crystal  case  theory  remark  binding-energy shift of the Hf 4f photoemission peak from its position in the defect-free material [eV]
monoclinic hafnium(IV) oxide  Sn-for-Hf substitution paired with an O interstitial, charge +2, atom: Hf with 8 O at 2.04 to 2.26 Å, 2.3 Å from the defect  PBEsol ΔSCF on r²SCAN geometries  such values missed their lab check, which had only other elements; the frozen core may make Hf's shifts 10 to 20% too large  0.64